Calculated properties

B2 ScPt in Pm-3m, no. 221 by DFT (r2SCAN) => single-crystal elastic constant C44 54.74 GPa, isotropic Poisson ratio (VRH) 0.362, longitudinal acoustic velocity (polycrystalline average) 4.343 km s⁻¹, S-wave velocity of the polycrystalline material 2.021 km s⁻¹, Debye temperature ΘD from the average sound velocity 259.5 K [lab value: Debye temperature 227 K (CsCl type, calorimetric, extrapolated to 0 K)]
In5GaSb6 in P-4m2, no. 115 by PET-MAD-S 1.6+D3(BJ) (machine-learned potential) => single-crystal elastic constant C44 30.63 GPa, isotropic Poisson ratio (VRH) 0.285, empirically estimated Vickers hardness 3.432 GPa, longitudinal acoustic velocity (polycrystalline average) 3.644 km s⁻¹, S-wave velocity of the polycrystalline material 1.998 km s⁻¹, Debye temperature ΘD from the average sound velocity 205.9 K
Mo3Cr3Sn2 in R32, no. 155 by PET-OMat-S (machine-learned potential) => single-crystal elastic constant C44 83.09 GPa, isotropic Poisson ratio (VRH) 0.303, longitudinal acoustic velocity (polycrystalline average) 5.038 km s⁻¹, S-wave velocity of the polycrystalline material 2.679 km s⁻¹, Debye temperature ΘD from the average sound velocity 358.6 K
W2PtAl5 in P4/mmm, no. 123 by MACE-MPA-0 (machine-learned potential) => single-crystal elastic constant C44 69.81 GPa, isotropic Poisson ratio (VRH) 0.406
Zn3STe2 in P3m1, no. 156 by Stillinger-Weber (force field) => single-crystal elastic constant C44 25.57 GPa, isotropic Poisson ratio (VRH) 0.329, longitudinal acoustic velocity (polycrystalline average) 4.889 km s⁻¹, S-wave velocity of the polycrystalline material 2.467 km s⁻¹, Debye temperature ΘD from the average sound velocity 279.8 K
LaMnAg2 in P4/mmm, no. 123 by PET-OMat-S (machine-learned potential) => single-crystal elastic constant C44 31.50 GPa, isotropic Poisson ratio (VRH) 0.344
cubic perovskite YAlO3 in Pm-3m, no. 221 by DFT-PBE => single-crystal elastic constant C44 146.5 GPa
HfPI in P3m1, no. 156 by PET-MAD-S 1.6+D3(BJ) (machine-learned potential) => single-crystal elastic constant C44 11.36 GPa, isotropic Poisson ratio (VRH) 0.204
EuSnN2 in P3m1, no. 156 by PET-OMat-S (machine-learned potential) => single-crystal elastic constant C44 16.85 GPa
In2TeSe in R3m, no. 160 by DFT (LDA) (remark: doubtful) => single-crystal elastic constant C44 15.10 GPa, isotropic Poisson ratio (VRH) 0.279
Nb4TaN5 in I4/mmm, no. 139 by MACE-MPA-0 (machine-learned potential) => single-crystal elastic constant C44 41.35 GPa, isotropic Poisson ratio (VRH) 0.381, longitudinal acoustic velocity (polycrystalline average) 6.648 km s⁻¹, S-wave velocity of the polycrystalline material 2.911 km s⁻¹, Debye temperature ΘD from the average sound velocity 439.3 K
Li3Na in Fm-3m, no. 225 by DFT-PBEsol => single-crystal elastic constant C44 9.23 GPa, isotropic Poisson ratio (VRH) 0.357